First-principles data

SOGGA run on V₃Mn₂Co (P4/mmm), neutral manganese on the cobalt site (Mn_Co), 24-site supercell finished: density of states within about 0.4 eV of the Fermi level = 0.786 states/eV per atom, spin polarisation near the Fermi level = 25.11 %, net spin moment of the cell = 4.999 μB, largest spin moment on one atom = 1.208 μB